First-principles data

Ni₃Cu₂Al(0001) [P-3m1], 6.2 Å film by PET-OMat-S (machine-learned potential) => surface energy 1.92 J/m2
CaZnSi(11-20) [P6₃/mmc], 6.3 Å film by DFT (LDA) => surface energy 1.57 J/m2
NbNi2Sn [Fm-3m], (110) surface, 6.5 Å film by DFT (LDA) (remark: doubtful: it includes the strain energy of another functional's geometry) => surface energy 1.80 J/m2
AlBNP(11-20) [P3m1], 6.3 Å film by TPSS (remark: doubtful: it includes the strain energy of another functional's geometry) => surface energy 1.27 J/m2
Hf₄IrAu(110) [P4/mmm], 6.8 Å film by SevenNet-0 (machine-learned potential) => surface energy 1.56 J/m2
HfNiGe(110) [F-43m], 8.2 Å film by vdW-DF3-opt2 (remark: doubtful: it includes the strain energy of another functional's geometry) => surface energy 2.42 J/m2
NiAs-type NiS(10-10), 5.9 Å film by PET-MAD-S 1.6 (machine-learned potential) => surface energy 0.38 J/m2
Pt(10-11) [P6₃/mmc], 8.6 Å film by PET-MAD-S 1.6 (machine-learned potential) => surface energy 1.54 J/m2; vs measured: Pt (Fm-3m): mean surface energy 2.28 J/m² (solid at melting point)
Sr₅Si₄(010) [C2/m], 4.8 Å film by DFT (LDA) (remark: doubtful: it includes the strain energy of another functional's geometry) => surface energy 0.94 J/m2
La₄Pd₂Ag₅(100) [P2/m], 7.4 Å film by DFT-PBEsol => surface energy 1.15 J/m2
ThAsS [P4/nmm], (101) surface, 14.3 Å film by SG4 (remark: doubtful: it includes the strain energy of another functional's geometry) => surface energy 1.02 J/m2
ZnIr2Sn2 [P-3m1], (11-20) surface, 8.7 Å film by DFT-r2SCAN => surface energy 1.19 J/m2
Fe2Sb3 [R-3c], (10-11) surface, 10.4 Å film by AM05 (remark: doubtful: it includes the strain energy of another functional's geometry) => surface energy 1.33 J/m2
YRh₂Zn₂(101) [P4/mbm], 11.2 Å film by DFT (LDA) (remark: doubtful: it includes the strain energy of another functional's geometry) => surface energy 1.74 J/m2
In₄AlP₄Sb(100) [Imm2], 8.4 Å film by DFT-HSE06 => surface energy 0.61 J/m2
BaCa₃Se₄(110) [P4/mmm], 9.2 Å film by MACE-MPA-0 (machine-learned potential) => surface energy 0.27 J/m2
Ca2RuH6 [Fm-3m], (111) surface, 4.1 Å film by DFT (LDA) (remark: doubtful: it includes the strain energy of another functional's geometry) => surface energy 0.72 J/m2
IrRhZnSi(110) [F-43m], 4.2 Å film by DFT-r2SCAN => surface energy 1.61 J/m2
Ga₅P₂AsSb₂(100) [Imm2], 8.1 Å film by HISS (remark: doubtful: it includes the strain energy of another functional's geometry) => surface energy 0.68 J/m2
Sc₂N(001) [I4₁/amd], 4.7 Å film by DFT (LDA) (remark: doubtful: it includes the strain energy of another functional's geometry) => surface energy 1.56 J/m2
FeCoSn₄(100) [I422], 6.3 Å film by PET-OMat-S (machine-learned potential) => surface energy 0.65 J/m2
Ti₄MoIr₃(100) [I4/mmm], 10.9 Å film by DFT-r2SCAN => surface energy 2.38 J/m2
Pt₂Pd(110) [I4/mmm], 3.9 Å film by DFT-r2SCAN => surface energy 2.02 J/m2
K2HgTe2 [C2/m], (010) surface, 3.5 Å film by DFT-PBEsol => surface energy 0.14 J/m2